AlGaCu (No. 216); HSE06 hybrid DFT; average DOS within approximately ±0.2 eV of the Fermi level 0.230 states/eV per atom; average band velocity magnitude at E_F 14.11 10⁵ m/s
BiZn4CsAs2 (No. 123), at 0.5 GPa; r2SCAN meta-GGA; average DOS within approximately ±0.2 eV of the Fermi level 0.072 states/eV per atom
ordered RhZn2Ge0.5Si0.5 (No. 187); r2SCAN+D3(BJ); average DOS within approximately ±0.2 eV of the Fermi level 0.183 states/eV per atom
ordered In0.5Al0.5 (No. 63); GAM (remark: doubtful); average DOS within approximately ±0.2 eV of the Fermi level 0.398 states/eV per atom